DFT results

Crystal & Space group & Case & Method & Remark & Defect formation enthalpy ΔH$_{f}$ [eV] \\
\hline
Gd$_{6}$IrO$_{12}$ & #148 & neutral Gd vacancy ($\mathrm{V_{Gd}}$), Gd-rich & r2SCAN & - & 12.8 \\
filled skutterudite LaFe$_{4}$P$_{12}$ & - & neutral La vacancy ($\mathrm{V_{La}}$), La-rich & r2SCAN & - & 5.5 \\
Bi3Ru3O11 & Pn-3 & neutral O vacancy, site 8e at 0.15 0.15 0.15, O-rich & r2SCAN & - & 2.2 \\
HoFe4Al8 & I4/mmm & neutral Ho vacancy, Ho-rich & r2SCAN & - & 3.4 \\
Cr$_{5}$B$_{2}$P & #140 & neutral B vacancy ($\mathrm{V_{B}}$), B-rich & r2SCAN & - & 2.1 \\
LiVS2 & P-3m1 & neutral S vacancy, S-rich & r2SCAN & - & 2.5 \\
AgCuAl$_{2}$O$_{4}$ & #187 & neutral O vacancy ($\mathrm{V_{O}}$), 2g (0, 0, 0.18), oxygen-rich growth & r2SCAN & - & 5.2 \\
Ta$_{2}$Se$_{3}$ & #11 & neutral Ta vacancy ($\mathrm{V_{Ta}}$), 2e site (0.32, 0.25, 0.5), under Ta-rich conditions & r2SCAN & Another defect let the crystal relax to a form that is 5 meV per atom lower, so the crystal may be unstable, though in a metal so small a gain may come from the sampling of k-points & 0.9 \\
Mg$_{5}$SeS$_{4}$ & #139 & neutral S vacancy ($\mathrm{V_{S}}$), 4e site (0, 0, 0.1), under S-rich conditions & r2SCAN & - & 4.8 \\
LaPdIn$_{2}$ & #63 & neutral La vacancy ($\mathrm{V_{La}}$), La-rich & r2SCAN & - & 2.6 \\
BaY2Zn3 & P4/mmm & neutral Ba vacancy, Ba-rich & r2SCAN & - & 1.3 \\
La$_{2}$Fe$_{2}$O$_{3}$S$_{2}$ & #139 & neutral La vacancy ($\mathrm{V_{La}}$), La-rich & r2SCAN & - & 8.4 \\
BaCu2P4 & Fddd & neutral Ba vacancy, Ba-rich & r2SCAN & - & 3.9 \\
Y$_{3}$GaO$_{6}$ & #36 & neutral Y vacancy ($\mathrm{V_{Y}}$), Wyckoff position 8b (0.19, 0.39, 0.05), in the Y-rich limit & r2SCAN & - & 13.3 \\
skippenite (Bi$_{2}$TeSe$_{2}$) & #166 & neutral Bi vacancy ($\mathrm{V_{Bi}}$), Bi-rich & r²SCAN+rVV10 & - & 2.9 \\
Ba$_{6}$Te$_{5}$ & #12 & neutral Ba vacancy ($\mathrm{V_{Ba}}$), 8j site at (0.25, 0.17, 0.25), Ba-rich conditions & r²SCAN+rVV10 & - & 2.1 \\
Cd$_{2}$ZnSe$_{2}$S & #36 & neutral S vacancy ($\mathrm{V_{S}}$), S-rich & r²SCAN+rVV10 & - & 3.2 \\
Mg$_{3}$Mo$_{2}$Al$_{18}$ & #227 & neutral Mo vacancy ($\mathrm{V_{Mo}}$), Mo-rich & r2SCAN & - & 2.2 \\
Hg2CdZnS4 & I-42m & neutral Hg vacancy, Hg-rich & r2SCAN & - & 2.5 \\
YCuO$_{3}$ & #57 & neutral O vacancy ($\mathrm{V_{O}}$), Wyckoff 4c, x = 0.34, y = 0.25, z = 0, oxygen-rich & r2SCAN & - & 1.9 \\
CuNbO$_{3}$ & #12 & neutral O vacancy ($\mathrm{V_{O}}$), Wyckoff 4i, x = 0.32, y = 0, z = 0.98, oxygen-rich growth & r2SCAN & - & 4.9 \\
Cu$_{3}$V$_{2}$O$_{8}$ (copper(II) orthovanadate) & #14 & neutral O vacancy ($\mathrm{Vac_{O}}$), 4e site (0.02, 0.74, 0.55), under O-rich conditions & r2SCAN & - & 2.7 \\
Mg$_{2}$SnGeN$_{4}$ & #31 & neutral Sn vacancy ($\mathrm{V_{Sn}}$), Sn-rich & r2SCAN & ends as N on Sn's site beside a vacancy of N & 6.8 \\
HgCdTe$_{2}$ & #160 & neutral Hg vacancy ($\mathrm{V_{Hg}}$), Hg-rich & r²SCAN+rVV10 & - & 1.4 \\
RhPdZnAl & P4mm & neutral Pd vacancy, Pd-rich & r2SCAN & - & 1.6 \\
Hf$_{3}$Te$_{2}$ & #139 & neutral Hf vacancy ($\mathrm{V_{Hf}}$), 4e site (0, 0, 0.41), under Hf-rich conditions & r²SCAN+rVV10 & - & 2.5 \\
Mg$_{2}$Rh$_{5}$GaB$_{2}$ & #127 & neutral B vacancy ($\mathrm{V_{B}}$), B-rich & r2SCAN & - & 1.9 \\
ZrGeO$_{4}$ (zirconium orthogermanate) & #88 & neutral Ge vacancy ($\mathrm{V_{Ge}}$), Ge-rich & r2SCAN & - & 10.4 \\
GaAlAsP & R3m & neutral As vacancy, As-rich & r2SCAN & - & 4.0 \\
In$_{3}$GaO$_{6}$ & #148 & neutral Ga vacancy ($\mathrm{V_{Ga}}$), under Ga-rich growth conditions, 3a site at x = 0, y = 0, z = 0 & r2SCAN & - & 9.8 \\
LaCoGe3 & I4mm & neutral Co vacancy, Co-rich & r2SCAN & - & 1.6 \\
Fe$_{3}$Al$_{13}$ & #161 & neutral Al vacancy ($\mathrm{V_{Al}}$), Wyckoff position 18b (0.03, 0.18, 0.33), in the Al-rich limit & r2SCAN & - & 0.5 \\